Calculated properties

As2SSb4Te3 in Cm; r2SCAN-L (remark: doubtful: it includes the strain energy of another functional's geometry); enthalpy of mixing ΔH_mix from the C2/m end members Sb2AsS2 and Sb2AsTe2 7.695 meV per atom